DFT results

* MgSc3Au2 [Pmc21, No. 26], substitutional lead impurity at the magnesium site (Pb_Mg), 1 in 4: mBEEF (remark: doubtful: it includes the strain energy of another functional's geometry) substitution energy E_sub 0.1 eV
* SiO2 [C2/m], Br substituting for O (site 4 of 8), 1 in 24: HISS (remark: doubtful) calculated largest spacing between adjacent energy levels near the Fermi level 2.780 eV; vs observed: undoped SiO2 (phase not stated): band gap 9.0 eV (indirect)
* Zr2B [R3m, No. 160], neutral zirconium-site vacancy (V_Zr) (site 1 of 4), 24-atom cell: PBEsol density of states within about 0.4 eV of the Fermi energy 0.797 states/eV per atom
* CaCr2B6 [Immm, No. 71]: HSE06 density of states within about 0.4 eV of the Fermi energy 0.316 states/eV per atom
* CoNiSnSb [Pmma]: HSE06 formation enthalpy -0.1 eV atom⁻¹
* Hf3ZnGa3(100) surface [C2/m, No. 12], 9.5 Å film: PBEsol work function 4.0 eV
* Na5InO4 [Pmmn], (100) surface, 11.0 Å film: r2SCAN+rVV10 (remark: doubtful: it includes the strain energy of another functional's geometry) surface energy σ 1.0 J m⁻²
* ScAlN2 [P4/nmm], (101) surface, 11.5 Å film: HSE06 surface energy σ 3.0 J m⁻²